Simulation summary

formula; symmetry; system; functional; remark; result
diamond-cubic germanium; -; (O(i) + O(i)) complex, at the measured lattice, charge 0, Cs symmetry, local vibrational mode: the 2nd highest of 4, shared by the defect's O and O; HSE06; -; harmonic wavenumber for a supercell of 64 lattice sites with single-k-point sampling 781 cm-1
thermal ALD of Mo on Mo(321) from Mo(CO)6, then H2O; -; doses: 10 Pa for 2 s then 100 Pa for 10 s, with 5 s purges; a mean-field microkinetic model on r2SCAN+rVV10//rev-vdW-DF2 (worse than guessing on published processes); "this model missed its lab check; every site acts as a step edge in the model; the model has no sink for the precursor's carbon, so any that stays limits growth; saturation is unsure, as dense layers rebuild the surface; unlimited, CVD-like growth from an endless supply of gas, with solid C favoured; the precursor alone deposits more if its residues can form a compound"; net Mo GPC at 200 °C 14 atoms/nm²
non-crystalline HfO2 with 6.7 surface OH groups per square nanometer; -; "reaction [CH3S]* + HfCp(NMe2)3 → NMe2* + [CH3S]Hf(C5H5)(NMe2)2 (HfCp(NMe2)3 = (cyclopentadienyl)tris(dimethylamido)hafnium) at a full inhibitor layer of methanethiol (bound by MeSH + OH* → CH3S* + H2O; 3.3 per nm²), less one molecule per cell,, 10 Pa gas pressure, 1.19 nm² cell"; transition-state theory on optB88-vdW//r2SCAN+rVV10; "not checked against measurements; one patch of a glass that a learned potential made; with estimated vibrations"; log10 of the rate constant from the adsorbed state in s⁻¹ at 250 °C -1.9
RuI2* dissociation to RuI* + I* at the (0001) surface of ruthenium; -; -; harmonic transition-state theory on optB88-vdW//rev-vdW-DF2; the same calculation in rev-vdW-DF2 missed its lab check on barriers; "log10 of the forward rate constant in s⁻¹ at 200 °C 11.7; log10 of the forward rate constant in s⁻¹ at 300 °C 11.8; log10 of the forward rate constant in s⁻¹ at 400 °C 11.9"
diamond cubic silicon; -; (B(Si) + Cr(i)) complex, charge +1, spin 2, about Cs symmetry, nucleus: Si with 4 Si at 2.36 to 2.42 Å and 1 Cr at 2.82 Å, 2.82 Å from the atom with the most spin, mean of 2 alike; HSE06; the isotropic part lacks core polarization; "²⁹Si a_iso -3.25 MHz; anisotropic ²⁹Si hyperfine constant b (A∥ = a + 2b) -1.57 MHz"
layer of surface-bound C6H6 on (131)-oriented C54-TiSi2 with silicon–titanium termination (unit cell with a < b < c); -; slab cell with a surface area of 1.84 nm²; optB88-vdW//rev-vdW-DF2; "not checked against measurements; at best metastable in rev-vdW-DF2; a forced packing, past saturation"; average chemisorption or physisorption energy per adsorbate at 3.3 per nm², negative if bound -0.60 eV
underdense amorphous InGaZnO4 of density 5.24 g/cm³; -; "O atom (bonded to 1 Ga and 3 Zn; to 1 Ga and 2 Zn without the defect; 2.58 Å from the defect) at interstitial H (charge -1; as H on metal; nearest metals Zn at 1.6 Å, Zn at 1.7 Å, Ga at 2.7 Å, Zn at 3.1 Å and In at 3.1 Å)"; r²SCAN; "such values missed their lab check; a learned potential made the glass; usually not the lowest form at this charge; the sign means little, as η is near 1"; "C_Q(¹⁷O) -2.43 MHz; η (EFG) 0.93"
polar Pca2₁ HfO2 containing La on 6.25% of cation sites together with compensating O-site vacancies on 1.56% of O sites; -; ε_biax = -3%, (111) film, one Hf30La2O63 SQS, monodomain, axes: 1 long, 3 along P (P = 0 in fluorite); r²SCAN; not checked against measurements; "stiffness matrix element C44 87 GPa; stiffness matrix element C55 77 GPa; stiffness matrix element C66 114 GPa"
substrate-free ZrO2 film 8 cation layers thick, cut parallel to the (111) plane of the non-polar Pbcn crystal; -; Miller indices referred to a 5.0 × 5.6 × 5.2 Å cell, clean surface; r2SCAN+rVV10; "not checked against measurements; the Pbcn crystal isn't quite a minimum; it may have no barrier to the lower form; only metastable; the k-mesh can miss a band edge"; electron affinity from the bulk CBM, averaged over both surfaces 2.44 eV
non-crystalline Al2O3 with 7.2 surface OH groups per square nanometer; -; "reaction O-H* + MoCl5 → O-MoCl4* + HCl at a full inhibitor layer of benzotriazole (bound by benzotriazole + OH* → C6H4N3* + H2O; 3.6 per nm²), less one molecule per cell,, in-plane cell area 1.11 nm²"; r2SCAN+rVV10; "not checked against measurements; one patch of a glass that a learned potential made; the slab has a lower form"; reaction energy between isolated reactants and isolated products -1.13 eV
Ir; Fm-3m; He trapped at a vacancy, vacancies in equilibrium, under 1 bar of He, if no compound forms; RPBE on rescaled r2SCAN geometries; not checked against measurements; "log₁₀ solubility of He (He/host atomic ratio) at 100 °C -49.8; log₁₀ solubility of He (He/host atomic ratio) at 400 °C -30.4; log₁₀ solubility of He (He/host atomic ratio) at 800 °C -21.4"
amorphous SiO2 (4.1 F nm⁻²); -; ligand transfer F* + SiHCl(CH3)2 → Cl* + SiHF(CH3)2, which hands Cl to a top Si atom (originally bonded to 3 O and 1 F), 1.45 nm² slab cell; HSE06-D3(BJ)//r2SCAN+rVV10; "not checked against measurements; one patch of a glass that a learned potential made"; "initial-state adsorption energy E_ads (negative values indicate binding) -0.56 eV; ΔE (separated reactants → separated products) 0.17 eV; energy of the adsorbed product state with respect to the separated reactants -0.17 eV; energy to desorb the gaseous product 0.34 eV"
isolated Xe⁰–W⁰ atom pair; -; spin treatment: unrestricted, state: lowest found; scalar-relativistic r2SCAN; -; "⟨S²⟩ at 1.5 Å 6.02; ⟨S²⟩ at 1.6 Å 6.03; ⟨S²⟩ at 1.8 Å 6.04; ⟨S²⟩ at 2 Å 6.04; ⟨S²⟩ at 2.2 Å 12.01; ⟨S²⟩ at 2.4 Å 12.01"
gas-phase dissociative electron attachment e⁻ + SeH(SMe) → Se(SMe) + H⁻; -; -; ωB97M-V//ωB97X-D3(BJ); not checked against measurements; thermochemical onset at 0 K 2.00 eV
the gas-phase dissociation PH2(SiH3)⁻ → PH2 + SiH3⁻; -; -; ωB97M-V//ωB97X-D3(BJ); "not checked against measurements; the ion is at best metastable"; dissociation energy at 0 K 0.99 eV
CuAu-ordered GaAlAs2; #115; Ru(Al) center, ordered phase of the alloy, optimal growth conditions for incorporation, chemical potentials of -0.6 eV (Ru) and -0.88 eV (Al) relative to their elemental references; r2SCAN with HSE06 band edges; not checked against measurements; "formation energy (charge +1, Fermi level at VBM) 1.57 eV; formation energy (charge 0, Fermi level at VBM) 2.48 eV; formation energy (charge -1, Fermi level at VBM) 3.84 eV; formation energy (charge -2, Fermi level at VBM) 5.58 eV; formation energy ΔEf with the Fermi level at the center of the bandgap 2.48 eV"
AlCl3(ads) → AlCl2(ads) + Cl(ads) on θ-CuAl2(001) (Al termination, Cu precoverage 21.9 nm⁻²); -; slab cell with a surface area of 1.46 nm²; rev-vdW-DF2; "this method missed its lab check on clean surfaces' barriers; the surface itself rearranges; the layer rearranges into a lower form than its reference; an adsorbed state may be short-lived; the layer has a lower arrangement that the search missed; the barrier may be too high, as the path starts above the reactants' lowest state; the saddle has no imaginary mode on a rigid slab; counts from the reactant's rearranged layer; the top may be too high, as its layer is in a higher form than the reactant's; the layer is metastable; the saddle is mainly another motion than the bond's breaking"; activation energy from the adsorbed reactant 0.79 eV
the reaction MoCl4* + SiH3* → MoCl3* + SiH3Cl* on Si-terminated hexagonal MoSi2(10-11); -; -; optB88-vdW//rev-vdW-DF2; "this method puts whole depositions too far uphill; the surface itself rearranges"; reaction energy relative to isolated adsorbed species, without coadsorbate interactions -0.21 eV
Al(CH3)3Cl adsorbate on Al3Ta(110), Al-terminated; -; -; rev-vdW-DF2; -; "Bader charge on the adsorbate (net) -0.90 e; work function change upon adsorption at one adsorbate per 1.4 nm² 0.64 eV; highest unscaled harmonic adsorbate frequency ω_max 3009 cm-1"
bare W(110); -; "reaction HfCp(NMe2)3 → C11H22HfN3* + H* (by C-H scission; HfCp(NMe2)3 = (cyclopentadienyl)tris(dimethylamido)hafnium) at a full inhibitor layer of diethyl sulfide (bound by Et2S → C2H5S* + C2H5*; 2.7 per nm²), less one molecule per cell,, 1.48 nm² cell, gas at 10 Pa"; transition-state theory on r2SCAN+rVV10; "not checked against measurements; an unconfirmed saddle; assumes that the H is carried off; the inhibitors move aside, over an unknown barrier; with estimated vibrations"; "lg(r_net / s⁻¹) per site, competing pathways excluded, T = 150 °C 2.9; lg(r_net / s⁻¹) per site, competing pathways excluded, T = 250 °C 1.0; lg(r_net / s⁻¹) per site, competing pathways excluded, T = 350 °C -0.3"
ferroelectric Pca2_1 ZrO2(001) film sandwiched between Zr(0001) electrodes under short-circuit conditions; -; 8 cation planes thick, hcp Zr strained to fit the film, abrupt single-domain model, polarization counted from cubic fluorite, planes counted from the interface that the polarization points away from; r2SCAN+rVV10; "not checked against measurements; the electrode is strained by up to 6.2%; an electrode reconstructed"; "PDOS of cation plane 7 at the Fermi level 0.067 per eV per cation; PDOS of cation plane 8 at the Fermi level 0.27 per eV per cation"
wurtzite GaN co-doped with Mg (25% of cation sites) and Zr (25% of cation sites); -; zero pressure, one Ga24Mg12Zr12N48 SQS; HSE06; not checked against measurements; "static dielectric constant perpendicular to c at fixed strain 10.70; static dielectric constant parallel to c at constant strain, ε∥^S 15.38"
monolayer MoS2, with one top S in 16 missing; -; etch step NF3(g) → F (on 2 Mo) + NF2 (near the surface, with no covalent bond to it) (NF3 breaking its N-F bond), A_cell = 1.40 nm²; r2SCAN+rVV10; "not checked against measurements; the path was followed in a higher electronic state"; "barrier height ΔE‡ above the adsorbed pre-reaction complex 0.27 eV; E(TS) − E(separated reactants) 0.04 eV; reverse activation energy 2.15 eV; overall energy barrier (largest rise from any state to a later one) 0.27 eV"
the gas-phase addition MoO2Br2 + SiH2Cl2 → MoO(SiH2ClO)Br2Cl; -; -; PW6B95-D3(BJ)//ωB97X-D3(BJ); not checked against measurements; ΔH of reaction at 298 K -25.2 kJ/mol